NbRh4Pt2 (P1, triclinic)
functional: DFT-r2SCAN
NN Nb–Rh separation: 2.63 Å
shortest Rh–Rh distance: 2.69 Å
NN Rh–Pt separation: 2.70 Å
shortest Pt–Pt distance: 2.72 Å

WMn2P12 (C2/c, monoclinic)
functional: DFT-r2SCAN
magnetization M: 0.00 μ_B/atom

Ba4GeSb (Pnma, orthorhombic)
functional: DFT-r2SCAN
magnetization M: 0.00 μ_B/atom

KBaSeBr (P4/mmm)
functional: DFT-HSE06
computed electronic band gap: 3.18 eV

C19H11Cl2F3N4O (Cc)
functional: r2SCAN+rVV10
E_f: -0.20 eV/atom

Ba2OF2 (Ibam, orthorhombic)
functional: DFT-HSE06
computed smallest direct band-gap energy Eg,dir: 4.36 eV
computed band gap in the presence of spin-orbit coupling: 4.30 eV

La2FeC4 (Ibam, orthorhombic)
functional: DFT-r2SCAN
La 5d contribution to N(EF) in states per eV per La atom: 0.31
La 4f contribution to N(EF) in states per eV per La atom: 0.092
Fe 3d contribution to N(EF) in states per eV per Fe atom: 0.89
C 2p contribution to N(EF) in states per eV per C atom: 0.22

Ga3Ge (P63/mmc, hexagonal)
functional: DFT-r2SCAN
volume: 18.2 Å^3/atom

Sr2Cu3O4Cl2 (I4/mmm, tetragonal)
functional: r2SCAN+U
O local moment: 0.08 μ_B

Na2SrUTe4 (I-4m2)
functional: r2SCAN+rVV10
volume: 33.2 Å^3/atom

C20H14N2O8 (P-1)
functional: r2SCAN+rVV10
average Bader volume of C: 8.9 Å^3
average Bader volume of H: 4.3 Å^3
average Bader volume of O: 17.7 Å^3
average Bader volume of N: 13.5 Å^3

Y6CoI10 (P-1, triclinic)
functional: r2SCAN+rVV10
per-atom electron population of the occupied Y(4d) states: 2.0
VBM-referenced center of mass of the occupied Y 4d partial DOS: -2.70 eV
per-atom electron population of the occupied Co(3d) states: 7.8
VBM-referenced center of mass of the occupied Co 3d partial DOS: -1.77 eV
per-atom electron population of the occupied I(5p) states: 5.3
VBM-referenced center of mass of the occupied I 5p partial DOS: -3.99 eV

InBi (Immm, orthorhombic)
functional: r2SCAN+rVV10
imaginary part of the interband dielectric function at 3 eV: 8.1
imaginary part of the interband dielectric function at 5 eV: 3.2

ScNiPd (C2/m, monoclinic)
functional: DFT-r2SCAN
E_f: -0.60 eV/atom

AgCoIrO6 (P-31c, trigonal)
functional: DFT-HSE06
maximum absolute local magnetic moment on Ir (atomic-sphere integration): 0.83 μ_B
maximum absolute local magnetic moment on O (atomic-sphere integration): 0.33 μ_B
maximum absolute local magnetic moment on Ag (atomic-sphere integration): 0.32 μ_B
maximum absolute local magnetic moment on Co (atomic-sphere integration): 0.15 μ_B

C11H20Cl3NO3 (P21, monoclinic)
functional: r2SCAN+rVV10
average Bader volume of C: 7.5 Å^3
average Bader volume of H: 6.0 Å^3
average Bader volume of O: 16.7 Å^3
average Bader volume of N: 9.7 Å^3
average Bader volume of Cl: 29.7 Å^3

ScIr2Ga (P4/mmm, tetragonal)
functional: DFT-r2SCAN
bare intraband plasma frequency ħω_p: 3.68 eV
minimum unscreened plasma energy over polarizations: 0.99 eV
lowest plasmon energy: 13.52 eV
solar absorptance of an opaque sample: 47 %
visible transmittance T_vis at a film thickness of 10 nm: 19 %
bandwidth of hyperbolic dispersion: 0.21 eV

C13H9AgN4O3 (Cc, monoclinic)
functional: r2SCAN+rVV10
computed smallest direct band-gap energy Eg,dir: 1.61 eV

C6H3N5 (P21/c)
functional: r2SCAN+rVV10 shifted to the HSE06 gap
refractive index at 589 nm normal to the ab plane: 1.62
refractive index along the b axis at 589 nm: 1.93
refractive index along the a axis at 589 nm: 2.21

In7Al (Fm-3m)
functional: DFT-r2SCAN
reflectivity at 450 nm: 92 %
reflectivity at 550 nm: 92 %
reflectivity at 633 nm: 91 %
reflectivity at 650 nm: 91 %

C16H26B2N2O8 (P1)
functional: r2SCAN+rVV10
E_hull: 142 meV per atom
cohesive energy: 4.76 eV/atom
crystal density: 1.47 g/cm^3

Ga2AlCrO6 (R3, rhombohedral)
functional: r2SCAN+U
C15: -19.7 GPa

Ac3CoO6 (Cmc21, orthorhombic)
functional: DFT-HSE06
computed electronic band gap: 3.24 eV

C40H24S2 (P-1, triclinic)
functional: r2SCAN+rVV10 shifted to the HSE06 gap
refractive index for 589 nm light polarised at an angle of 36° to the a-axis: 0.42
n at 589 nm along the indicatrix axis 53° from the crystallographic c axis: 1.82
n at 589 nm along the indicatrix axis 49° from the crystallographic c axis: 2.35